With LAK on r²SCAN geometries, we obtain for an In atom (with a share of the trapped electrons; neighbours O at 2.14, 2.16, 2.29 and 2.41 Å; nearest metal Ga at 2.66 Å; 1.81 Å from the defect) at an O vacancy (charge 0; the missing O was bonded to 1 In and 2 Ga; nearest metals In at 1.8 Å, Ga at 1.8 Å, Ga at 3.0 Å, Ga at 3.1 Å and Ga at 3.5 Å) in non-crystalline In-Ga oxide of metal composition In:Ga = 1:5 (remark: such values missed their lab check, which had only other elements; a learned potential made the glass) a quadrupole coupling C_Q of ¹¹⁵In of -312 MHz and a field-gradient asymmetry η of 0.33.
With binary-encounter-Bethe (BEB) theory on G0W0 levels//ωB97X-D3(BJ), we obtain for gaseous InHCl2 (name: dichlorohydridoindium) (remark: not checked against measurements) an electron-impact ionization rate coefficient (Maxwellian electrons, kT = 2 eV) of 2.2e-16 m³/s, an electron-impact ionization rate coefficient (Maxwellian electrons, kT = 3 eV) of 2.2e-15 m³/s, an electron-impact ionization rate coefficient (Maxwellian electrons, kT = 5 eV) of 1.5e-14 m³/s and an electron-impact ionization rate coefficient (Maxwellian electrons, kT = 10 eV) of 8e-14 m³/s.
With harmonic transition-state theory on optB88-vdW//rev-vdW-DF2, we obtain for dissociation of adsorbed SiBrCl into SiBr* and Cl* on Si-terminated Mo<sub>5</sub>Si<sub>3</sub>(110) (remark: the same calculation in rev-vdW-DF2 missed its lab check on barriers) a log10 of the forward rate constant in s⁻¹ (200 °C) of 4.2, a log10 of the forward rate constant in s⁻¹ (300 °C) of 5.7, a log10 of the forward rate constant in s⁻¹ (400 °C) of 6.7 and a log10 of the backward rate constant in s⁻¹ (300 °C, per site at unit coverages) of 3.2.
Calculations on the gas-phase abstraction Rh(EtCp)(chd) + CH3 → Rh(cyclo[C(CHCH3)CHCHCHCH])(chd) + CH4 (chd: 1,3-cyclohexadiene) with transition-state theory with Eckart tunneling on PBE0-D3(BJ)//ωB97X-D3(BJ) (remark: not checked against measurements) yield a log10 of the rate constant in cm³ molecule⁻¹ s⁻¹ (100 °C, high-pressure limit) of -15.7, a log10 of the rate constant in cm³ molecule⁻¹ s⁻¹ (200 °C, high-pressure limit) of -15.2, a log10 of the rate constant in cm³ molecule⁻¹ s⁻¹ (300 °C, high-pressure limit) of -14.8 and a log10 of the rate constant in cm³ molecule⁻¹ s⁻¹ (400 °C, high-pressure limit) of -14.5.
With r²SCAN on r²SCAN+rVV10 geometries, we obtain for an O atom (bonded to S) of intact adsorbed SO2 on Ru(0001)-p(2×2)-O (θ = 1/4, hcp sites) (coverage 0.99 per nm²) a Bader charge of O (ground state) of -1.20 e, a Bader charge of O (with the core hole, counting its charge) of -0.76 e and an adsorbate's gain of Bader electrons with the core hole (which overstates the charge transfer) of 0.80.
Calculations on a surface Ti atom (bonded to 7 Si, and to N and Ti of the adsorbate; 0.2 Å above the adsorbate-free surface's top heavy atom) beside reacted Ti(NEtMe)4 (split into C9H24N3Ti (on Si and Ti) and C3H8N (on Ti)) on bare TiSi<sub>2</sub> (001) substrate (C54 phase) (coverage 0.64 per nm²) with RPBE ΔSCF on r²SCAN+rVV10 geometries (remark: its lab check passed, but had no case like this; the thin slab distorts; the surface is metastable, as it has a lower form; other products may be lower) yield a core-level Ti 2p3/2 binding-energy shift (relative to the substrate's own line) of 0.79 eV.
With PBE0-D4//rev-vdW-DF2, we obtain for the solid form of Ni(C<sub>7</sub>H<sub>18</sub>P<sub>2</sub>)<sub>2</sub> containing the C<sub>7</sub>H<sub>18</sub>P<sub>2</sub> moiety (SMILES CP(C)CCCP(C)C) (molecular crystal, space group C2/c, 2 formula units per primitive cell) (remark: the same calculation in rev-vdW-DF2 missed its lab check on differences between like compounds) a static sublimation energy (no vibrations) of 100.9 kJ/mol, a sublimation enthalpy at 298 K (estimated as the static energy minus 2RT) of 95.9 kJ/mol and a D4 dispersion part of the static sublimation energy of 124.2 kJ/mol.
With r²SCAN+rVV10, we obtain for the reaction Al(CH3)2* → AlCH3* + CH3* (decomposition of an adsorbed fragment; the group's CH3 moves to a surface Si atom that is three or more bonds from its site, and its Al atom bonds to a surface Si atom that is two bonds from its site) at the two atoms of one dimer (Si-Al(CH3)2 and Si-CH3) on otherwise clean Si(001)-(2×1) surface (2.36 nm² cell) (remark: this method missed its lab check on barriers; a state with two lone dangling bonds may have a lower, spin-polarized form; the reference surface relaxed to a lower form) an activation barrier of 0.20 eV and a reverse barrier of 1.29 eV.
Calculations on a pair made of a Ca dopant on a Ga site and a Ti dopant on a Ga site (Ca<sub>Ga</sub>–Ti<sub>Ga</sub>) in β-Ga<sub>2</sub>O<sub>3</sub> (charge +1, spin 1/2, on the Ga site with 6 O at a mean 2.00 Å and the Ga site with 6 O at a mean 2.00 Å, about C1 symmetry, nucleus: O with 3 Ga at 1.86 to 1.95 Å, 2.76 Å from the atom with the most spin) with PBEsol on HSE06 geometries yield an isotropic ¹⁷O hyperfine coupling a of -5.45 MHz, an axial ¹⁷O hyperfine coupling b (A∥ = a + 2b) of -11.3 MHz, a quadrupole coupling eQVzz/h of ¹⁷O of 5.86 MHz and a net spin on the atom (in its Voronoi cell) of 0.070 electrons.
Calculations on an O atom (bonded to 2 In and 1 Ga; 2.72 Å from the defect) at an O vacancy holding two H (charge +2; as one H on metal and a hydroxyl; the missing O was bonded to 2 In and 2 Ga; nearest metals Ga at 1.8 Å, Ga at 1.9 Å, In at 2.7 Å, In at 3.2 Å and Ga at 3.5 Å) in non-crystalline In-Ga oxide of metal composition In:Ga = 2:1 with LAK on r²SCAN geometries (remark: such values missed their lab check; a learned potential made the glass; includes a lasting rearrangement of the glass) yield a quadrupole coupling C_Q of ¹⁷O of 4.95 MHz.
With ωB97M-V/C-PCM//B3LYP-D4, we obtain for the aqueous oxidation of the Si-H bond of SiH2(GeH3)-H (a cluster model of SiGe) by H2O2 with NH3 (3 further explicit waters, etchant at 1 mol/L, its parts already together, multistep oxidation) (remark: this method missed its lab check) a Gibbs energy barrier at 25 °C (largest rise from the reactants or any minimum reached first) of 114.7 kJ/mol and a log10 of the Eyring rate per bond in s⁻¹ (25 °C, 1 mol/L of preassociated etchant) of -7.3.
With HSE06-D3(BJ)//r²SCAN+rVV10, we obtain for the reaction O-H* + O-Cu(acac)* → (O)2Cu* + Hacac (later ligand exchange; following O-H* + Cu(acac)2 → O-Cu(acac)* + Hacac; the grafted Cu is bonded to one O and one OH of the surface) on amorphous SiO2 with 4.1 OH per nm² (1.45 nm² cell) (remark: not checked against measurements; may be largely strain; one patch of a glass that a learned potential made) a reaction energy (to the separated products) of 1.84 eV, a reaction energy (to the adsorbed products, before desorption) of 0.78 eV and a desorption energy of the gaseous product of 1.06 eV.
With harmonic transition-state theory on optB88-vdW//rev-vdW-DF2, we obtain for MoF<sub>2</sub>* → MoF* + F* on the Mo/Si-terminated (110) surface of tetragonal MoSi<sub>2</sub> (remark: the same calculation in rev-vdW-DF2 missed its lab check on barriers) a log10 of the forward rate constant in s⁻¹ (200 °C) of 5.1, a log10 of the forward rate constant in s⁻¹ (300 °C) of 6.5, a log10 of the forward rate constant in s⁻¹ (400 °C) of 7.5 and a log10 of the backward rate constant in s⁻¹ (300 °C, per site at unit coverages) of 8.6.
With DFT-PBEsol, we obtain for the band of the rock of CH3 bonded to O (2 modes per cell) at the reacting site before the step OMe* → O* + CH3* (earlier: OMe is adsorbed alone) on clean Rh(111) surface (1.0 nm² cell) (remark: such values missed their lab check in r2SCAN+rVV10) a harmonic wavenumber (intensity-weighted mean) of 1104 cm-1.
Calculations on an O atom (bonded to 1 In and 3 Zn; 2.53 Å from the defect) at interstitial H (charge -1; as H on metal; nearest metals Zn at 1.6 Å, Zn at 1.8 Å, Zn at 2.5 Å, In at 2.9 Å and Zn at 3.3 Å) in non-crystalline In-Zn oxide of metal composition In:Zn = 1:2 with DFT-r2SCAN (remark: not checked against measurements; a learned potential made the glass; usually not the lowest form at this charge; without the cell's charged background, about 0.2 eV higher per unit of positive charge; with the core hole its sign may differ) yield an initial-state O 1s binding-energy shift (relative to its element's mean in the defect-free film) of -0.29 eV and an initial-state O 1s binding-energy shift (relative to the same atom without the defect) of -0.28 eV.
With r²SCAN+rVV10, we obtain for a bilayer of BiTeBr (Te-Bi-Br from the bottom) with its upper layer shifted 5/12 of the cell's long diagonal from AbC CaB stacking (sites lettered from the bottom, anions in capitals, AbC AbC is at 1/3) (remark: not checked against measurements) an energy relative to AbC AbC stacking of 12.04 meV per unit cell, an interlayer spacing between the facing atomic planes of 3.235 Å and an electrostatic potential step (vacuum above minus below) of -1590.7 mV.
With PBEsol ΔSCF on HSE06 geometries, we obtain for an O atom (bonded to 4 La at 2.25 to 3.14 Å; 6.3 Å from the defect's centre; 4.9 Å into the amorphous La2O3 from the other interface) at an O vacancy (charge +1; spin moment 1 μB; 3.5 Å into the amorphous La2O3 from the interface) in a stack of bilayer of a-La<sub>2</sub>O<sub>3</sub> on top of a-HfO<sub>2</sub> (remark: atoms' shifts narrowly missed their lab check; one small model of the interface) an initial-state part of the O 1s shift (relative to the mean line inside the amorphous La2O3 without the defect) of -0.06 eV and a final-state (screening) part of the O 1s shift (relative to the mean line inside the amorphous La2O3 without the defect) of -0.05 eV.
Calculations on the aqueous cleavage of the Si-Si bond of Si(OH)2-Si on an edge of a ten-atom cage cut from silicon and capped with H, as on a (100) face (a cluster model of silicon) by acid hydrolysis with H3O⁺ (3 further explicit waters, etchant at 1 mol/L, direct path with no adduct) with ωB97M-V/C-PCM//B3LYP-D4 (remark: this method missed its lab check; probably too high, as the hydronium must stay beside the bond) yield a Gibbs energy barrier at 25 °C (largest rise from the reactants or any minimum reached first) of 141.3 kJ/mol and a log10 of the Eyring rate per bond in s⁻¹ (25 °C, 1 mol/L of etchant) of -12.0.
Calculations on the formation of CH<sub>3</sub>COOH and SiF(OH)<sub>2</sub>(OCH<sub>2</sub>SiH<sub>3</sub>) from CH<sub>3</sub>C(O)OOH and SiF(OH)<sub>2</sub>(CH<sub>2</sub>SiH<sub>3</sub>) in aqueous solution (undissociated molecules at 1 mol/L in pure water, no explicit solvent) with LC-ωPBE-D3(BJ)/SMD//B3LYP-D4 (remark: checked against only a few measurements) yield a Gibbs energy of reaction at 25 °C of -300.5 kJ/mol.
Calculations on Al(C<sub>2</sub>H<sub>5</sub>)<sub>2</sub>F on Al/Ru-terminated RuAl(110) with r²SCAN+rVV10//rev-vdW-DF2 (remark: the same calculation in rev-vdW-DF2 missed its lab check on binding energies; the slab's lower magnetic state isn't used) yield a harmonic free energy of adsorption at 10 Pa (200 °C) of -0.90 eV, a harmonic free energy of adsorption at 10 Pa (300 °C) of -0.60 eV and a harmonic free energy of adsorption at 10 Pa (400 °C) of -0.30 eV.
With DFT-r2SCAN, we obtain for a Zn atom (bonded to 4 O; 3.06 Å from the defect) at an O vacancy holding one H (charge +1; as H on metal; the missing O was bonded to 3 In; nearest metals In at 2.1 Å, In at 2.3 Å, In at 2.4 Å, Zn at 3.1 Å and In at 3.8 Å) in non-crystalline In-Zn oxide of metal composition In:Zn = 5:1 (remark: such values missed their lab check; a learned potential made the glass) a quadrupole coupling C_Q of ⁶⁷Zn of -20.5 MHz and a field-gradient asymmetry η of 0.48.
With rev-vdW-DF2, we obtain for Cl loss from CoCl<sub>2</sub>* to give CoCl* and Cl* on the Si-terminated (111) facet of CoSi<sub>2</sub> already carrying 5.4 Co adatoms per nm² (1.12 nm² cell) a Co-Cl distance in the transition state (breaking bond) of 3.49 Å, a magnitude of the transition state's imaginary frequency (rigid slab) of 66 cm-1, a net Bader charge on the adsorbate in the transition state of -0.66 e and a zero-point correction to the forward barrier of -0.01 eV.
Calculations on the reaction chd* → cyclo[CH2CHCHCHCHCH]* + H* on Ir(111) precovered with 1.9 (MeCp) per nm² (1.61 nm² cell, chd: 1,3-cyclohexadiene) with harmonic transition-state theory on rev-vdW-DF2 (remark: this method missed its lab check on clean surfaces' barriers; any barrier to entering the layer is left out; may be too fast, as any rise to the separated fragments isn't counted) yield a log10 of the reaction probability per collision from the gas (300 °C, if the layer doesn't block it) of 0.0.
With rev-vdW-DF2, we obtain for atomically adsorbed iodine on C-covered Al<sub>3</sub>Ta(110) (Al-terminated, initial C coverage 9.3 per nm²) (1.4 nm² cell) (remark: the surface itself rearranges; the layer has a lower arrangement that the search missed; the search may have missed a lower arrangement of the layer; may include a further rebuilding of the surface) a shortest bond from adsorbate I to surface Al of 2.71 Å.